Formula	System	Method	Remark	Result
porous organosilicate glass (SiCOH) with two methyl groups to three Si (modelled as Si27C18O45H54)	reaction Si-O + CH3OH → Si-OCH3 + H-O of one molecule with one Si-O bond, at one 1.63 Å bond picked for a low product, with the attacked Si bonded to 3 O and 1 C, and the leaving O to 2 Si at an angle of 138° to the bond, at the transition state	r2SCAN+rVV10	the glass is a bond-switching model; the highest of 2 saddles; a higher saddle may lie on the way	imaginary wavenumber ν̃‡ with the spectator glass atoms fixed 229 cm-1; internuclear distance r between the attacked silicon and the leaving oxygen 1.84 Å; separation between the Si under attack and the incoming molecule's O 1.83 Å; distance between the attacking molecule's oxygen and the transferring hydrogen 1.41 Å; distance of the transferred hydrogen atom from the leaving oxygen atom 1.07 Å
GeSe (amorphous)	reaction Ge-Ge + H2 → Ge-H + H-Ge of one molecule with one Ge-Ge bond, at one 2.7 Å bond picked for a low transition state, with the attacked Ge bonded to 3 Se and 1 Ge, and the leaving Ge to 2 Se and 2 Ge at angles of 101°, 113° and 127° to the bond, at the transition state	r2SCAN+rVV10	a learned potential made the glass; other bonds change too	imaginary wavenumber ν̃‡ with the spectator glass atoms fixed 102 cm-1; separation between the attacked Ge and the departing Ge 4.37 Å; Ge(attacked)–H(attacking, from the molecule) distance 2.33 Å; distance d(H–H) between the molecule's attacking atom and the atom being transferred 0.76 Å; distance of the transferred hydrogen atom from the leaving germanium atom 2.47 Å
low-density amorphous SiO2	reaction Si-O + H2 → Si-H + H-O of one molecule with one Si-O bond, transition structure for scission of a representative 1.62 Å bond in a 129° Si–O–Si bridge, target Si bound to 4 O, departing O to 2 Si	r2SCAN+rVV10	the glass is a bond-switching model	imaginary wavenumber ν̃‡ with the spectator glass atoms fixed 1056 cm-1; internuclear distance r between the attacked silicon and the leaving oxygen 1.80 Å; Si(attacked)–H(attacking, from the molecule) distance 1.63 Å; distance d(H–H) between the molecule's attacking atom and the atom being transferred 1.18 Å; distance of the transferred hydrogen atom from the leaving oxygen atom 1.10 Å
As2Se3 (amorphous)	reaction As-Se + NH3 → As-NH2 + H-Se of one molecule with one As-Se bond, transition structure for scission of a representative 2.42 Å bond in a 100° As–Se–As bridge, target As bound to 3 Se, departing Se to 2 As	r2SCAN+rVV10	a learned potential made the glass	imaginary wavenumber ν̃‡ with the spectator glass atoms fixed 342 cm-1; internuclear distance r between the attacked arsenic and the leaving selenium 3.65 Å; separation between the As under attack and the incoming molecule's N 1.90 Å; distance between the attacking molecule's nitrogen and the transferring hydrogen 1.59 Å; distance of the transferred hydrogen atom from the leaving selenium atom 1.58 Å
amorphous GeSe2	reaction Se-Se + H2 → Se-H + H-Se of one molecule with one Se-Se bond, at one 2.35 Å bond picked as typical, with the attacked Se bonded to 1 Se and 1 Ge, and the leaving Se to 1 Se and 1 Ge at an angle of 94° to the bond, at the transition state	r2SCAN+rVV10	a learned potential made the glass; other bonds change too	imaginary wavenumber ν̃‡ with the spectator glass atoms fixed 239 cm-1; separation between the attacked Se and the departing Se 4.33 Å; Se(attacked)–H(attacking, from the molecule) distance 2.17 Å; distance d(H–H) between the molecule's attacking atom and the atom being transferred 0.80 Å; distance of the transferred hydrogen atom from the leaving selenium atom 2.13 Å
SrTiO3 (amorphous)	reaction Ti-O + H2 → Ti-H + H-O of one molecule with one Ti-O bond, at one 1.8 Å bond picked as typical, with the attacked Ti bonded to 4 O, and the leaving O to 1 Ti and 4 Sr at angles of 83°, 86°, 106° and 120° to the bond, at the transition state	r2SCAN+rVV10	a learned potential made the glass; other bonds change too; reducing the cations instead may be far more favourable; the attacked bond doesn't fully break	imaginary wavenumber ν̃‡ with the spectator glass atoms fixed 870 cm-1; internuclear distance r between the attacked titanium and the leaving oxygen 1.94 Å; Ti(attacked)–H(attacking, from the molecule) distance 2.18 Å; distance d(H–H) between the molecule's attacking atom and the atom being transferred 1.08 Å; distance of the transferred hydrogen atom from the leaving oxygen atom 1.18 Å